{"formula": "PdPtIn2F12", "sg": "C2/m", "xc": "SG4", "remark": "doubtful: it includes the strain energy of another functional's geometry", "excess enthalpy over a mechanical mixture of C2/m PtInF6 and C2/m PdInF6 [meV per atom]": -18.79}